DFT results

- TiVMoN3(2-1-13) (R3, rhombohedral): DFT-PBEsol surface energy 3.14 J/m2
- AlGeAsO6 (P42nm, tetragonal): DFT (r2SCAN) volume 9.0 Å³/atom
- MgHfAs2 (R-3m, rhombohedral), H interstitial: DFT (r2SCAN) binding energy of one added H atom -0.87 eV, volume that one added H atom takes up 1.2 Å³
- Bi2O(SeO3)(SeO4) (P-1, triclinic): HSE06+D3 volume 14.7 Å³/atom